Simulation summary

1. elementary step CH2CH2CH2C* + * → CHCH2CH2C* + H* on Ru(0001): harmonic transition-state theory on rev-vdW-DF2 (remark: this method missed its lab check on barriers) log10 of the forward rate constant in s⁻¹ (200 °C) 10.5, log10 of the forward rate constant in s⁻¹ (300 °C) 11.0, log10 of the forward rate constant in s⁻¹ (400 °C) 11.3, log10 of the backward rate constant in s⁻¹ (300 °C, per site at unit coverages) 7.4
2. elementary step MoOCl4* → MoOCl3* + Cl* on Zn-covered Mo(110) with 14.3 preadsorbed Zn atoms per nm², 1.12 nm² cell: harmonic transition-state theory on optB88-vdW//rev-vdW-DF2 (remark: the same calculation in rev-vdW-DF2 missed its lab check on clean surfaces' barriers; DFT didn't follow the whole path; may be too fast, as any rise to the separated fragments isn't counted) log10 of the forward rate constant in s⁻¹ (200 °C) 8.1, log10 of the forward rate constant in s⁻¹ (300 °C) 8.9, log10 of the forward rate constant in s⁻¹ (400 °C) 9.5, log10 of the reaction probability per collision from the gas (300 °C) 0.0
3. CHCHCCC* → CHCHC* + C2* on Ni/Si-terminated NiSi(111): harmonic transition-state theory on r2SCAN+rVV10//rev-vdW-DF2 (remark: the same calculation in rev-vdW-DF2 missed its lab check on barriers; the surface itself rearranges) log10 of the forward rate constant in s⁻¹ (200 °C) -5.2, log10 of the forward rate constant in s⁻¹ (300 °C) -1.9, log10 of the forward rate constant in s⁻¹ (400 °C) 0.4, log10 of the backward rate constant in s⁻¹ (300 °C, per site at unit coverages) -4.0
4. the reaction Al(CH3)3* → Al(CH3)2* + CH3* on Rh(111) precovered with 3.0 CH3 per nm², 1.01 nm² cell: harmonic transition-state theory on r2SCAN+rVV10//rev-vdW-DF2 (remark: the same calculation in rev-vdW-DF2 missed its lab check on clean surfaces' barriers; the layer rearranges into a higher form than its reference, and a lower one may exist; the search may have missed a lower arrangement of the layer; only an estimate, as no saddle converged; the slab's lower magnetic state isn't used; may be too fast, as any rise to the separated fragments isn't counted) log10 of the forward rate constant in s⁻¹ (200 °C) 10.0, log10 of the forward rate constant in s⁻¹ (300 °C) 10.5, log10 of the forward rate constant in s⁻¹ (400 °C) 10.9, log10 of the reaction probability per collision from the gas (300 °C, if the layer doesn't block it) 0.0
5. dissociation step *CH3C(C)O → *CH3CO + *C on the (111) facet of Ir: harmonic transition-state theory on optB88-vdW//rev-vdW-DF2 (remark: the same calculation in rev-vdW-DF2 missed its lab check on barriers) log10 of the forward rate constant in s⁻¹ (200 °C) 4.3, log10 of the forward rate constant in s⁻¹ (300 °C) 5.6, log10 of the forward rate constant in s⁻¹ (400 °C) 6.5, log10 of the backward rate constant in s⁻¹ (300 °C, per site at unit coverages) 5.2
6. the reaction Al(CH3)I2* → Al(CH3)I* + I* on Al/Sc-terminated Al3Sc(111): harmonic transition-state theory on rev-vdW-DF2 (remark: this method missed its lab check on barriers) log10 of the forward rate constant in s⁻¹ (200 °C) 12.3, log10 of the forward rate constant in s⁻¹ (300 °C) 12.4, log10 of the forward rate constant in s⁻¹ (400 °C) 12.4, log10 of the backward rate constant in s⁻¹ (300 °C, per site at unit coverages) 10.9, log10 of the reaction probability per collision from the gas (300 °C) 0.0
7. N(CH3)2(a) → CH3NCH2(a) + H(a) step on the C49-TiSi2(021) slab terminated by Si (bulk cell with a < c < b): harmonic transition-state theory on rev-vdW-DF2 (remark: this method missed its lab check on barriers) log10 of the forward rate constant in s⁻¹ (200 °C) -0.1, log10 of the forward rate constant in s⁻¹ (300 °C) 2.2, log10 of the forward rate constant in s⁻¹ (400 °C) 3.8, log10 of the backward rate constant in s⁻¹ (300 °C, per site at unit coverages) 4.1